First-principles data

DFT-r2SCAN predicts that NiNb<sub>4</sub>Se<sub>8</sub> (space group No. 194) has a bulk modulus B of 68 GPa.
DFT-r2SCAN predicts that Al3SiCN3 (space group P3m1) has a calculated density of 3.26 g/cc, an energy relative to competing phases of 25 meV/atom and a cohesive energy of the solid of 5.96 eV atom⁻¹.